Relaxed structures from a DFT study of these cases:
- W on Ga's site with added H near the interface of amorphous Al2O3 on β-Ga2O3(-201)
- W on Ga's site near the interface of amorphous Al2O3 on β-Ga2O3(-201)

They can include metastable forms and reference structures, such as a clean host or a free molecule. Learned potentials proposed many of the starting structures, and made any amorphous part.

A periodic cell (Al48Ga59HO162W, charge +3, net moment 1 μB), relaxed in HSE06:
271
Lattice="10.5862 0 0 0.3246 10.5813 0 0 0 25.3893" pbc="T T T"
Al 0.476 9.924 0.018
Ga 5.993 8.681 0.124
Ga 3.698 6.652 0.206
Ga 7.842 0.143 0.42
Ga 9.896 2.24 0.356
Ga 1.704 4.228 0.438
O 3.392 4.854 0.793
O 5.468 6.94 0.76
O 7.627 9.073 1.023
O 1.005 2.66 1.067
O 6.225 4.014 1.146
O 0.422 5.514 1.051
O 8.42 6.134 1.14
O 4.783 9.953 1.09
O 9.605 0.462 1.164
O 6.672 1.434 1.247
O 3.904 1.907 1.231
O 2.632 7.688 1.265
O 10.506 8.488 1.29
O 1.863 10.424 1.298
O 8.829 3.379 1.39
Ga 6.475 5.88 1.99
Ga 4.36 3.758 2.057
Ga 3.232 9.273 2.136
Ga 2.098 1.596 2.216
Ga 1.059 7.181 2.21
Ga 8.714 8.017 2.166
Ga 5.088 0.791 2.401
Ga 9.398 4.943 2.445
Ga 7.289 2.897 2.462
Ga 10.864 10.106 2.607
O 2.781 3.212 3.133
O 4.958 5.306 3.092
O 7.141 7.353 3.127
O 9.918 6.71 3.236
O 3.338 0.38 3.279
O 5.532 2.514 3.317
O 7.694 4.629 3.338
O 2.088 6.034 3.411
O 4.303 8.19 3.403
O 1.51 8.827 3.377
O 9.283 9.443 3.438
O 0.645 1.07 3.47
O 6.473 10.255 3.498
O 8.341 1.766 3.589
O 10.535 3.931 3.551
Ga 3.805 6.491 3.906
Ga 1.675 4.357 4.027
Ga 6.009 8.53 3.971
Ga 7.816 0.097 4.122
Ga 10.027 2.264 4.112
Ga 3.231 0.503 5.125
Ga 9.793 6.868 5.096
Ga 5.427 2.618 5.164
Ga 7.606 4.746 5.176
Ga 1.419 8.941 5.199
O 4.921 0.945 5.719
O 9.297 5.205 5.722
O 0.876 7.281 5.734
O 3.089 9.428 5.748
O 7.106 3.074 5.752
O 3.708 6.585 5.828
O 2.105 1.7 5.942
O 4.275 3.807 5.92
O 1.531 4.478 5.904
O 6.458 5.935 5.926
O 8.654 8.033 5.938
O 5.897 8.69 5.872
O 7.721 0.243 5.972
O 9.905 2.38 5.972
O 10.848 10.137 5.992
Ga 0.535 1.141 6.927
Ga 2.723 3.231 6.913
Ga 4.901 5.354 6.873
Ga 1.941 6.209 6.894
Ga 7.094 7.469 6.904
Ga 4.15 8.326 6.878
Ga 9.258 9.581 6.935
Ga 6.29 10.461 6.944
Ga 8.146 2.012 6.985
Ga 10.327 4.138 6.953
O 3.155 4.997 7.924
O 5.313 7.101 7.934
O 2.583 7.749 7.923
O 9.351 0.764 7.984
O 6.591 1.418 7.992
O 0.956 2.905 7.962
O 8.776 3.556 8.003
O 0.394 5.654 7.993
O 7.492 9.212 7.965
O 4.75 9.861 7.974
O 1.572 0.103 8.195
O 3.749 2.196 8.214
O 5.911 4.318 8.217
O 8.093 6.417 8.207
O 10.282 8.53 8.214
Ga 1.415 8.978 8.567
Ga 3.283 0.499 8.713
Ga 5.451 2.623 8.742
Ga 9.794 6.84 8.731
Ga 7.611 4.741 8.761
Ga 3.095 5.048 9.75
Ga 9.242 0.876 9.823
Ga 0.817 3.038 9.797
Ga 5.255 7.202 9.765
Ga 7.402 9.342 9.808
O 0.342 1.357 10.39
O 2.513 3.448 10.404
O 4.707 5.582 10.435
O 6.885 7.687 10.427
O 9.09 9.774 10.411
O 1.46 9.075 10.492
O 3.161 0.595 10.608
O 8.103 2.069 10.637
O 5.341 2.736 10.629
O 10.249 4.196 10.645
O 1.943 6.265 10.603
O 9.65 6.966 10.611
O 6.261 10.549 10.608
O 7.506 4.863 10.655
O 4.102 8.381 10.656
Ga 1.391 0.326 11.582
Ga 6.552 1.502 11.624
Ga 3.592 2.379 11.609
Ga 8.698 3.606 11.642
W 2.436 7.835 11.574
Ga 4.734 10.016 11.612
Ga 5.76 4.489 11.653
Ga 0.203 5.729 11.665
Ga 7.901 6.602 11.666
Ga 10.012 8.694 11.705
O 0.754 7.453 12.474
O 2.043 1.792 12.632
O 4.178 3.934 12.614
O 10.761 10.243 12.559
O 4.757 1.13 12.691
O 6.968 3.27 12.708
O 6.335 6.042 12.687
O 8.517 8.132 12.701
O 2.893 9.56 12.658
O 7.583 0.418 12.837
O 1.32 4.692 12.83
O 9.134 5.413 12.766
O 5.704 8.917 12.849
O 9.762 2.55 12.865
O 3.471 6.87 12.955
Ga 0.871 2.998 13.332
Ga 9.284 0.856 13.361
Ga 3.01 5.079 13.392
Ga 7.387 9.356 13.438
Ga 5.244 7.27 13.461
Al 2.732 9.738 14.434
Al 4.66 1.169 14.496
Al 6.89 3.36 14.502
Al 9.115 5.538 14.572
O 6.28 1.743 14.936
O 4.392 10.117 14.934
O 8.539 3.901 15.036
H 2.808 7.419 15.033
O 1.266 0.259 15.128
O 2.165 8.142 15.093
O 9.08 1 15.194
O 0.901 3.047 15.21
O 5.661 4.507 15.178
O 2.901 5.032 15.197
O 10.764 5.887 15.232
O 3.54 2.283 15.331
O 7.96 6.687 15.316
O 5.268 7.368 15.323
O 7.238 9.492 15.282
O 9.953 8.767 15.668
Al 0.575 7.514 15.753
Al 6.384 6.044 15.897
Al 1.88 1.688 15.987
Al 7.212 0.719 16.148
Al 4.085 3.868 16.069
Al 9.486 2.744 16.226
Al 1.276 4.624 16.161
Al 5.47 9.098 16.216
Al 10.404 10.445 16.333
Al 8.301 8.339 16.445
O 5.563 0.211 17.002
O 7.847 2.332 16.982
O 10.624 1.516 17.086
O 10.392 4.112 17.168
O 8.64 10.314 17.289
O 2.604 4.185 17.365
O 6.794 5.259 17.407
O 1.244 7.217 17.378
O 6.669 8.157 17.374
O 3.905 9.186 17.37
O 2.564 1.198 17.59
O 5.027 3.494 17.649
O 1.035 9.772 17.558
O 9.13 7.147 17.696
Al 4.065 0.294 17.942
Al 2.312 8.602 17.85
Al 6.886 3.393 18.083
Al 0.988 0.767 18.403
Al 8.056 5.894 18.392
Al 3.75 4.132 18.703
Al 10.58 7.346 18.719
Al 7.786 0.544 18.9
Al 10.165 4.076 18.905
O 8.405 4.232 18.95
O 6.606 1.906 19.156
Al 6.635 8.296 19.162
O 10.659 5.728 19.546
O 4.144 5.573 19.647
O 2.316 8.087 19.563
O 4.363 0.48 19.684
O 7.583 9.63 19.746
O 0.501 2.825 19.761
O 7.461 6.81 19.754
O 4.969 8.366 19.758
O 9.194 0.705 19.878
O 10.343 8.585 19.916
O 1.199 0.215 19.998
O 3.465 2.957 19.982
Al 3.703 7.192 20.174
Al 5.206 2.086 20.301
Al 1.931 3.066 20.821
Al 4.425 9.748 20.825
Al 1.256 9.158 20.886
Al 9.07 9.605 20.922
Al 10.534 1.267 20.977
O 5.814 3.717 20.951
Al 0.313 5.812 21.318
Al 5.031 5.276 21.36
Al 7.979 6.489 21.435
O 1.643 4.651 21.649
O 9.236 5.227 21.821
O 4.106 6.841 21.83
O 2.929 9.432 21.784
O 0.954 7.33 21.935
O 8.672 8.024 21.923
O 10.604 10.22 21.924
O 5.412 1.47 21.973
O 1.545 1.845 21.967
O 6.404 6.224 22.096
O 5.556 9.323 22.097
O 9.494 2.204 22.233
O 8.16 10.556 22.314
O 4.272 4.369 22.74
Al 6.176 0.07 22.762
Al 5.612 3.121 22.776
Al 5.502 7.647 22.85
Al 8.89 3.726 22.913
Al 2.642 4.747 23.162
Al 9.251 0.658 23.256
O 7.195 3.69 23.483
Al 3.128 9.415 23.58
Al 1.744 1.72 23.695
Al 1.011 7.375 23.692
Al 8.649 8.284 23.685
O 6.942 7.964 23.983
O 3.069 0.539 24.097
O 2.054 3.408 24.143
O 2.211 6.138 24.174
O 9.902 7.033 24.197
O 4.286 8.159 24.187
O 1.538 8.951 24.238
O 0.243 1.019 24.351
O 5.288 2.407 24.407
O 9.763 4.155 24.391
O 9.425 9.722 24.396
O 6.22 10.494 24.506
O 8.278 1.663 24.665
Al 4.508 0.965 25.147
Al 6.835 2.87 25.148
Al 9.614 5.662 25.277

A periodic cell (Al48Ga59HO162W, charge +2, net moment 2 μB), relaxed in HSE06:
271
Lattice="10.5862 0 0 0.3246 10.5813 0 0 0 25.3893" pbc="T T T"
Al 0.478 9.926 0.024
Ga 5.991 8.684 0.126
Ga 3.695 6.655 0.213
Ga 7.841 0.146 0.425
Ga 9.893 2.24 0.363
Ga 1.702 4.231 0.446
O 3.392 4.856 0.793
O 5.467 6.941 0.757
O 7.628 9.074 1.019
O 1.003 2.66 1.065
O 0.423 5.518 1.051
O 8.419 6.137 1.14
O 4.782 9.956 1.091
O 9.605 0.464 1.166
O 6.67 1.438 1.248
O 3.902 1.91 1.232
O 6.219 4.019 1.151
O 2.628 7.695 1.265
O 10.507 8.491 1.291
O 1.863 10.425 1.299
O 8.817 3.384 1.383
Ga 6.467 5.883 1.999
Ga 4.355 3.762 2.065
Ga 3.23 9.275 2.146
Ga 2.094 1.598 2.22
Ga 1.057 7.187 2.222
Ga 8.711 8.02 2.171
Ga 5.082 0.793 2.41
Ga 7.282 2.9 2.47
Ga 9.389 4.948 2.451
Ga 10.861 10.107 2.614
O 2.772 3.218 3.127
O 4.949 5.311 3.095
O 7.133 7.357 3.124
O 9.912 6.713 3.238
O 3.332 0.383 3.281
O 5.524 2.518 3.32
O 7.684 4.633 3.339
O 2.088 6.032 3.405
O 4.304 8.186 3.397
O 1.506 8.83 3.384
O 9.275 9.447 3.432
O 0.639 1.076 3.464
O 10.533 3.928 3.539
O 6.472 10.252 3.492
O 8.34 1.764 3.582
Ga 3.799 6.494 3.925
Ga 1.669 4.36 4.035
Ga 6.004 8.531 3.984
Ga 7.811 0.099 4.13
Ga 10.023 2.266 4.12
Ga 3.221 0.508 5.134
Ga 9.781 6.87 5.106
Ga 5.412 2.624 5.174
Ga 7.587 4.753 5.184
Ga 1.408 8.943 5.216
O 4.918 0.943 5.707
O 7.1 3.072 5.74
O 9.287 5.199 5.704
O 0.872 7.274 5.72
O 3.087 9.425 5.733
O 3.695 6.592 5.834
O 2.092 1.708 5.934
O 4.26 3.819 5.915
O 1.519 4.479 5.901
O 6.437 5.942 5.925
O 8.634 8.038 5.926
O 5.887 8.692 5.875
O 7.711 0.244 5.974
O 9.895 2.38 5.972
O 10.827 10.149 5.971
Ga 0.527 1.137 6.936
Ga 2.709 3.24 6.923
Ga 4.88 5.362 6.894
Ga 1.924 6.217 6.917
Ga 7.079 7.473 6.916
Ga 4.129 8.334 6.898
Ga 9.25 9.579 6.942
Ga 8.134 2.013 6.991
Ga 10.312 4.137 6.954
Ga 6.28 10.464 6.952
O 3.139 5.001 7.934
O 5.296 7.107 7.946
O 2.558 7.767 7.92
O 9.341 0.764 7.983
O 6.576 1.425 7.984
O 0.944 2.903 7.96
O 8.758 3.56 7.992
O 0.366 5.655 7.967
O 7.481 9.213 7.968
O 4.739 9.869 7.966
O 1.568 0.089 8.175
O 3.748 2.189 8.186
O 5.905 4.316 8.206
O 8.087 6.412 8.19
O 10.276 8.519 8.188
Ga 1.395 8.976 8.639
Ga 3.269 0.503 8.715
Ga 5.436 2.628 8.746
Ga 9.785 6.84 8.739
Ga 7.6 4.745 8.767
Ga 9.236 0.871 9.83
Ga 0.815 3.03 9.804
Ga 3.038 5.075 9.78
Ga 5.228 7.207 9.789
Ga 7.396 9.33 9.821
O 0.333 1.356 10.387
O 2.519 3.423 10.382
O 4.684 5.577 10.437
O 6.878 7.672 10.421
O 9.081 9.772 10.41
O 1.369 9.135 10.509
O 3.174 0.612 10.593
O 8.1 2.069 10.64
O 5.343 2.73 10.622
O 10.24 4.186 10.634
O 7.494 4.857 10.649
O 1.848 6.223 10.561
O 9.626 6.957 10.601
O 6.26 10.54 10.617
O 4.103 8.402 10.672
Ga 1.378 0.293 11.569
Ga 6.548 1.499 11.622
Ga 3.581 2.361 11.598
Ga 8.701 3.615 11.646
Ga 5.751 4.488 11.649
Ga 0.255 5.734 11.62
W 2.441 7.862 11.628
Ga 4.723 10.012 11.625
Ga 7.914 6.6 11.667
Ga 10.049 8.693 11.692
O 0.728 7.447 12.492
O 2.031 1.783 12.625
O 4.187 3.895 12.613
O 10.747 10.249 12.59
O 4.766 1.128 12.695
O 6.968 3.267 12.706
O 6.343 6.033 12.687
O 8.524 8.136 12.686
O 2.915 9.64 12.66
O 1.315 4.672 12.841
O 9.136 5.397 12.754
O 7.567 0.421 12.851
O 9.747 2.551 12.875
O 5.7 8.904 12.867
O 3.478 6.812 13.065
Ga 0.864 2.984 13.328
Ga 9.269 0.856 13.361
Ga 3.017 5.037 13.386
Ga 7.389 9.342 13.427
Ga 5.24 7.249 13.475
Al 2.739 9.763 14.424
Al 4.677 1.164 14.492
Al 6.899 3.357 14.493
H 2.664 7.449 14.543
Al 9.136 5.526 14.554
O 6.292 1.744 14.951
O 8.544 3.895 15.044
O 2.156 8.149 15.004
O 4.403 10.122 14.953
O 1.269 0.255 15.16
O 9.089 0.999 15.204
O 0.887 3.025 15.219
O 5.673 4.499 15.184
O 2.896 4.959 15.197
O 0.194 5.874 15.229
O 3.553 2.265 15.343
O 7.991 6.675 15.322
O 5.321 7.368 15.337
O 7.261 9.49 15.281
Al 0.608 7.509 15.713
O 9.975 8.759 15.675
Al 6.411 6.033 15.891
Al 1.894 1.689 15.995
Al 7.241 0.708 16.141
Al 4.096 3.856 16.069
Al 9.507 2.735 16.224
Al 1.288 4.612 16.156
Al 5.494 9.085 16.208
Al 10.437 10.437 16.32
Al 8.325 8.333 16.441
O 5.595 0.199 17.016
O 7.873 2.318 17.006
O 0.052 1.504 17.106
O 10.402 4.107 17.173
O 8.663 10.304 17.293
O 2.602 4.174 17.386
O 6.809 5.252 17.41
O 1.264 7.215 17.353
O 6.697 8.156 17.381
O 3.931 9.176 17.376
O 2.586 1.188 17.597
O 1.062 9.752 17.561
O 5.036 3.492 17.656
O 9.144 7.146 17.705
Al 2.342 8.579 17.833
Al 4.09 0.285 17.936
Al 6.901 3.393 18.082
Al 1.016 0.741 18.394
Al 8.067 5.899 18.392
Al 3.757 4.129 18.706
Al 10.604 7.355 18.703
Al 7.795 0.551 18.885
Al 10.176 4.083 18.905
O 8.417 4.241 18.962
O 6.614 1.914 19.166
Al 6.649 8.302 19.158
O 10.681 5.736 19.544
O 2.327 8.08 19.556
O 4.374 0.48 19.685
O 4.156 5.57 19.655
O 7.588 9.639 19.748
O 0.496 2.843 19.789
O 7.466 6.813 19.756
O 4.982 8.364 19.763
O 9.189 0.707 19.89
O 10.354 8.588 19.913
O 1.2 0.224 20.002
O 3.474 2.96 19.995
Al 3.715 7.191 20.173
Al 5.214 2.088 20.304
Al 1.937 3.072 20.828
Al 4.435 9.749 20.822
Al 1.261 9.164 20.882
Al 9.075 9.617 20.915
Al 10.535 1.279 20.972
O 5.822 3.719 20.966
Al 0.323 5.818 21.313
Al 5.039 5.278 21.365
Al 7.986 6.495 21.433
O 1.654 4.66 21.657
O 9.245 5.234 21.821
O 4.113 6.845 21.832
O 2.936 9.435 21.781
O 0.96 7.336 21.937
O 8.678 8.03 21.922
O 10.61 10.226 21.925
O 5.417 1.473 21.979
O 1.552 1.85 21.973
O 6.412 6.229 22.099
O 5.561 9.328 22.1
O 9.497 2.21 22.24
O 8.164 10.557 22.321
Al 6.181 0.073 22.766
Al 5.619 3.125 22.782
O 4.28 4.376 22.751
Al 8.896 3.733 22.914
Al 5.508 7.652 22.851
Al 2.648 4.753 23.17
Al 9.258 0.66 23.256
O 7.202 3.695 23.49
Al 3.132 9.421 23.578
Al 1.746 1.725 23.701
Al 1.015 7.38 23.693
Al 8.653 8.291 23.682
O 6.946 7.969 23.984
O 3.074 0.543 24.099
O 2.058 3.414 24.148
O 2.217 6.146 24.177
O 9.905 7.038 24.197
O 4.29 8.166 24.187
O 1.543 8.957 24.238
O 0.246 1.022 24.354
O 5.294 2.41 24.412
O 9.767 4.164 24.392
O 9.432 9.725 24.398
O 6.222 10.496 24.508
O 8.28 1.663 24.668
Al 4.512 0.967 25.153
Al 6.841 2.875 25.158
Al 9.617 5.668 25.28

A periodic cell (Al48Ga59HO162W, charge +1, net moment 3 μB), relaxed in HSE06:
271
Lattice="10.5862 0 0 0.3246 10.5813 0 0 0 25.3893" pbc="T T T"
Al 0.479 9.925 0.026
Ga 5.99 8.686 0.125
Ga 3.692 6.658 0.218
Ga 7.84 0.149 0.427
Ga 9.891 2.239 0.366
Ga 1.7 4.232 0.451
O 3.391 4.856 0.79
O 5.467 6.941 0.751
O 0.424 5.52 1.049
O 7.63 9.074 1.012
O 1.002 2.658 1.061
O 8.42 6.139 1.137
O 4.781 9.959 1.09
O 9.605 0.464 1.165
O 6.669 1.442 1.247
O 3.9 1.911 1.233
O 6.215 4.022 1.152
O 2.624 7.7 1.264
O 10.507 8.492 1.29
O 1.861 10.426 1.3
O 8.808 3.386 1.374
Ga 6.463 5.885 2.003
Ga 4.353 3.764 2.069
Ga 2.092 1.599 2.225
Ga 1.056 7.192 2.232
Ga 8.709 8.022 2.173
Ga 3.227 9.277 2.155
Ga 5.077 0.796 2.418
Ga 7.279 2.902 2.476
Ga 9.384 4.951 2.455
Ga 10.86 10.109 2.619
O 2.766 3.223 3.121
O 4.943 5.316 3.092
O 7.129 7.362 3.117
O 9.908 6.716 3.237
O 3.329 0.386 3.284
O 5.519 2.523 3.32
O 7.679 4.637 3.336
O 2.09 6.029 3.396
O 4.307 8.183 3.388
O 1.503 8.833 3.388
O 9.27 9.452 3.425
O 0.635 1.081 3.459
O 10.533 3.923 3.527
O 6.476 10.25 3.483
O 8.343 1.762 3.575
Ga 3.796 6.497 3.937
Ga 1.665 4.362 4.042
Ga 6.003 8.532 3.992
Ga 7.809 0.101 4.138
Ga 10.022 2.267 4.131
Ga 3.217 0.511 5.146
Ga 9.773 6.872 5.114
Ga 5.405 2.633 5.182
Ga 7.578 4.757 5.19
Ga 1.401 8.946 5.232
O 4.922 0.944 5.688
O 7.101 3.07 5.728
O 9.285 5.191 5.686
O 0.871 7.268 5.703
O 3.09 9.42 5.717
O 3.685 6.596 5.834
O 2.083 1.71 5.934
O 4.249 3.827 5.91
O 1.513 4.477 5.899
O 6.422 5.949 5.911
O 8.624 8.045 5.917
O 5.885 8.697 5.87
O 7.71 0.248 5.976
O 9.891 2.381 5.976
O 10.815 10.157 5.963
Ga 2.7 3.245 6.935
Ga 4.869 5.372 6.904
Ga 1.912 6.224 6.929
Ga 7.067 7.477 6.922
Ga 4.118 8.342 6.914
Ga 0.524 1.133 6.956
Ga 8.13 2.016 7.001
Ga 10.304 4.136 6.959
Ga 9.248 9.578 6.957
Ga 6.279 10.471 6.956
O 3.13 5.006 7.936
O 0.35 5.657 7.947
O 5.29 7.111 7.94
O 2.538 7.78 7.91
O 4.731 9.889 7.938
O 9.338 0.766 7.99
O 6.566 1.437 7.975
O 0.937 2.903 7.966
O 8.746 3.567 7.985
O 7.478 9.218 7.97
O 1.569 0.073 8.172
O 3.746 2.183 8.172
O 5.9 4.315 8.191
O 8.086 6.402 8.161
O 10.279 8.507 8.175
Ga 3.262 0.5 8.73
Ga 9.776 6.835 8.747
Ga 1.387 8.97 8.7
Ga 5.424 2.634 8.752
Ga 7.588 4.751 8.772
Ga 9.24 0.868 9.849
Ga 0.815 3.04 9.821
Ga 3.019 5.099 9.796
Ga 5.211 7.241 9.801
Ga 7.399 9.33 9.835
O 0.334 1.365 10.396
O 2.527 3.427 10.374
O 4.678 5.591 10.429
O 6.889 7.661 10.398
O 9.076 9.776 10.423
O 1.795 6.221 10.526
O 1.264 9.165 10.539
O 3.169 0.641 10.592
O 8.102 2.074 10.646
O 5.341 2.741 10.619
O 10.239 4.191 10.647
O 7.481 4.85 10.643
O 9.594 6.931 10.587
O 4.139 8.494 10.573
O 6.267 10.555 10.613
Ga 1.372 0.279 11.581
Ga 6.543 1.506 11.622
Ga 3.574 2.364 11.602
Ga 8.7 3.628 11.65
Ga 5.741 4.501 11.646
Ga 0.258 5.764 11.639
W 2.439 7.855 11.637
Ga 4.714 9.994 11.6
Ga 7.919 6.609 11.661
Ga 10.092 8.688 11.703
O 2.027 1.787 12.632
O 4.183 3.901 12.614
O 0.643 7.422 12.56
O 10.744 10.269 12.627
O 4.772 1.137 12.692
O 6.959 3.267 12.707
O 6.353 6.034 12.684
O 8.514 8.145 12.67
O 2.932 9.671 12.654
O 1.319 4.669 12.848
O 9.112 5.375 12.76
O 7.554 0.437 12.868
O 9.736 2.565 12.893
O 5.696 8.909 12.872
O 3.496 6.801 13.158
Ga 0.861 2.987 13.326
Ga 9.26 0.867 13.362
Ga 3.016 5.046 13.402
Ga 7.387 9.344 13.412
Ga 5.245 7.247 13.472
H 2.682 7.466 14.418
Al 2.753 9.754 14.41
Al 4.688 1.158 14.482
Al 6.898 3.352 14.486
Al 9.139 5.508 14.551
O 6.298 1.743 14.97
O 2.195 8.132 14.98
O 4.415 10.123 14.965
O 8.537 3.88 15.066
O 1.28 0.233 15.175
O 9.094 0.994 15.215
O 0.881 3.004 15.228
O 5.675 4.49 15.19
O 2.89 4.92 15.216
O 0.195 5.843 15.235
O 3.564 2.251 15.349
O 8.007 6.662 15.331
O 5.351 7.369 15.344
O 7.277 9.486 15.278
Al 0.641 7.49 15.647
O 9.998 8.739 15.668
Al 6.421 6.026 15.886
Al 1.907 1.676 15.989
Al 7.263 0.687 16.132
Al 4.102 3.842 16.069
Al 9.517 2.713 16.228
Al 1.288 4.594 16.163
Al 5.515 9.073 16.198
Al 10.465 10.418 16.302
Al 8.346 8.322 16.432
O 5.622 0.182 17.034
O 7.894 2.287 17.044
O 0.065 1.482 17.114
O 10.401 4.087 17.182
O 1.273 7.2 17.32
O 8.683 10.279 17.289
O 2.59 4.158 17.41
O 6.812 5.242 17.411
O 6.715 8.148 17.381
O 3.951 9.159 17.378
O 2.602 1.171 17.594
O 1.078 9.725 17.562
O 5.038 3.485 17.663
O 9.15 7.142 17.71
Al 2.36 8.55 17.802
Al 4.107 0.269 17.93
Al 6.908 3.389 18.084
Al 1.038 0.708 18.378
Al 8.067 5.903 18.388
Al 3.758 4.122 18.709
Al 10.622 7.359 18.68
Al 7.799 0.56 18.86
Al 10.175 4.087 18.909
O 8.418 4.248 18.973
Al 6.658 8.307 19.149
O 6.613 1.918 19.179
O 10.693 5.742 19.538
O 2.331 8.069 19.539
O 4.376 0.478 19.685
O 4.162 5.564 19.659
O 7.589 9.648 19.742
O 0.484 2.858 19.816
O 7.464 6.814 19.756
O 4.991 8.361 19.764
O 9.18 0.709 19.892
O 10.36 8.587 19.905
O 1.198 0.23 20
O 3.476 2.96 20.007
Al 3.721 7.189 20.165
Al 5.214 2.087 20.307
Al 1.936 3.077 20.834
Al 4.439 9.745 20.816
Al 1.26 9.166 20.871
Al 9.076 9.625 20.901
Al 10.531 1.288 20.962
O 5.823 3.719 20.977
Al 0.327 5.824 21.305
Al 5.041 5.279 21.367
Al 7.988 6.499 21.427
O 1.658 4.666 21.662
O 9.248 5.239 21.819
O 4.116 6.848 21.828
O 2.936 9.435 21.773
O 0.963 7.34 21.935
O 8.68 8.034 21.916
O 10.61 10.23 21.919
O 5.415 1.475 21.985
O 1.554 1.851 21.977
O 6.416 6.231 22.101
O 5.56 9.331 22.101
O 9.496 2.212 22.241
O 8.165 10.556 22.323
Al 6.181 0.075 22.766
Al 5.62 3.127 22.787
O 4.284 4.384 22.76
Al 5.509 7.654 22.849
Al 8.897 3.737 22.912
Al 2.65 4.757 23.174
Al 9.262 0.659 23.253
O 7.204 3.698 23.495
Al 3.133 9.423 23.572
Al 1.747 1.727 23.703
Al 1.015 7.384 23.69
Al 8.653 8.297 23.675
O 6.947 7.974 23.981
O 3.075 0.545 24.099
O 2.059 3.417 24.151
O 2.218 6.153 24.176
O 9.905 7.042 24.194
O 4.291 8.171 24.183
O 1.544 8.96 24.235
O 0.247 1.022 24.354
O 5.297 2.411 24.416
O 9.77 4.17 24.388
O 9.436 9.725 24.396
O 6.221 10.498 24.508
O 8.28 1.662 24.667
Al 4.514 0.968 25.157
Al 6.844 2.877 25.165
Al 9.618 5.672 25.279
